First-principles data

With GGA-PBEsol, we obtain for InGaZnO4 [R3m] (-1.5% uniaxial strain along [11-20]) a min. optical phonon freq. at Γ (imag. as negative) of 85.28 1/cm.
With HSE, we obtain for TiTaMnNi [F-43m] (+1% biaxial strain in the (001) plane) (remark: without LO-TO splitting) a highest phonon wavenumber at q = 0 (without LO–TO splitting) of 268 1/cm.